Formula  Space group  System  Functional  Result  experiment
RaSi5PN9  Pmn21, orthorhombic  -  r2SCAN  density ρ 4.56 g/cm3; decomposition energy (negative if stable) 47 meV atom⁻¹; atomisation energy per atom 5.65 eV per atom  -
MnSiTe3  Cc, monoclinic  -  r2SCAN  net spin moment 0.00 μB/atom  -
Ti6ON2  P-31m, trigonal  -  r2SCAN  volume per atom 12.3 A^3/atom  -
Cu2MgTiTe4  P-42m, tetragonal  -  r2SCAN+rVV10  bulk modulus B 28 GPa  -
V4Ir  I4/m, tetragonal  -  r2SCAN  computed bandgap energy 0.00 eV  -
CuGe2N3  Cmc21, orthorhombic  -  the study of doping limits (r2SCAN, against HSE06's band edges)  p-type doping limit relative to the valence band maximum -0.13 eV; E_C − E_F at the n-type doping limit 0.24 eV  -
Ca15CuO16  C2/m, monoclinic  -  r2SCAN0  computed bandgap energy 4.71 eV  -
Ti3IrO8  P-421m, tetragonal  -  r2SCAN+U  bulk modulus B 245 GPa  -
alpha-Mn3O4  -  -  r2SCAN+U  net spin moment 0.00 μB/atom  saturation moment per atom 0.267 μB (in a field of 10 kOe)
AgGaCl4  P-42c, tetragonal  -  HSE06  net spin moment 0.00 μB/atom  -
Y4Mg3S9  I41/amd, tetragonal  -  r2SCAN  net spin moment 0.00 μB/atom  -
CaNd2Os3Si9  I4mm  (101) surface  r2SCAN  specific surface energy 1.43 J m⁻²  -